Calculated properties

compound & symmetry & method & E$_{form}$ [eV/atom] \\
\hline
MgCoNi intermetallic & No. 63 & r2SCAN meta-GGA & -0.1 \\
sodium iron sulfide (NaFeS$_{2}$) & No. 122 & DFT (PBEsol) & -0.7 \\